r²SCAN run on lanthanum palladium copper germanide La2PdCuGe2 [P-6m2, hexagonal] finished: ε″ (interband, 3 eV) = 11, ε″ (interband, 5 eV) = 7.9
r²SCAN run on vanadium cobalt silicide V2Co3Si [P63/mmc, hexagonal] finished: ε″ (interband, 0.5 eV) = 70, ε″ (interband, 0.75 eV) = 45, ε″ (interband, 1 eV) = 45, ε″ (interband, 1.25 eV) = 39, ε″ (interband, 1.5 eV) = 34, ε″ (interband, 2 eV) = 28
r²SCAN run on Zr4CN [I41md, tetragonal] finished: ε″ (interband, 3 eV) = 10, ε″ (interband, 5 eV) = 9.1
r²SCAN run on Au-Hf-Al compound Au2HfAl [Fm-3m, cubic] finished: ε″ (interband, 3 eV) = 12, ε″ (interband, 5 eV) = 8.9
r²SCAN run on La-Rh-In compound La2RhIn8 [P4/mmm, tetragonal] finished: ε″ (interband, 0.5 eV) = 56, ε″ (interband, 0.75 eV) = 43, ε″ (interband, 1 eV) = 41, ε″ (interband, 1.25 eV) = 39, ε″ (interband, 1.5 eV) = 29, ε″ (interband, 2 eV) = 26
r²SCAN run on Ba-Sr-Pd compound Ba2Sr2Pd [P4/mmm, tetragonal] finished: ε″ (interband, 0.5 eV) = 36, ε″ (interband, 0.75 eV) = 33, ε″ (interband, 1 eV) = 26, ε″ (interband, 1.25 eV) = 17, ε″ (interband, 1.5 eV) = 16, ε″ (interband, 2 eV) = 6.1
r²SCAN run on Y-Zn-Ga compound Y2ZnGa3 [P3m1, trigonal] finished: ε″ (interband, 3 eV) = 14, ε″ (interband, 5 eV) = 9.5
r²SCAN run on ScFe2Ga2C [P4/mmm] finished: ε″ (interband, 0.5 eV) = 48, ε″ (interband, 0.75 eV) = 42, ε″ (interband, 1 eV) = 33, ε″ (interband, 1.25 eV) = 30, ε″ (interband, 1.5 eV) = 21, ε″ (interband, 2 eV) = 13
r²SCAN run on Ba-Pt-In compound Ba5Pt2In [Immm, orthorhombic] finished: ε″ (interband, 0.5 eV) = 48, ε″ (interband, 0.75 eV) = 32, ε″ (interband, 1 eV) = 26, ε″ (interband, 1.25 eV) = 21, ε″ (interband, 1.5 eV) = 12, ε″ (interband, 2 eV) = 6.6
r²SCAN run on Y5ScSe6 [C2/m] finished: ε″ (interband, 0.5 eV) = 10, ε″ (interband, 0.75 eV) = 4.1, ε″ (interband, 1 eV) = 2.9, ε″ (interband, 1.25 eV) = 2.5, ε″ (interband, 1.5 eV) = 2.4, ε″ (interband, 2 eV) = 2.0
r²SCAN run on Zr-Ti-Fe compound ZrTi2Fe [P4/mmm, tetragonal] finished: ε″ (interband, 3 eV) = 18, ε″ (interband, 5 eV) = 7.6
r²SCAN run on SrPuGe [P4/nmm] finished: ε″ (interband, 3 eV) = 12, ε″ (interband, 5 eV) = 5.8
r²SCAN run on CrMnSb2 [P-3m1] finished: ε″ (interband, 3 eV) = 12, ε″ (interband, 5 eV) = 8.6
r²SCAN run on Ta3Ni4Si4 [Immm] finished: ε″ (interband, 0.5 eV) = 34, ε″ (interband, 0.75 eV) = 26, ε″ (interband, 1 eV) = 27, ε″ (interband, 1.25 eV) = 25, ε″ (interband, 1.5 eV) = 19, ε″ (interband, 2 eV) = 18
r²SCAN run on Sr-Ag-Zn compound SrAg6Zn6 [Immm, orthorhombic] finished: ε″ (interband, 3 eV) = 5.9, ε″ (interband, 5 eV) = 4.4
r²SCAN run on Zr4C2Sb [Cmcm, orthorhombic] finished: ε″ (interband, 3 eV) = 15, ε″ (interband, 5 eV) = 8.6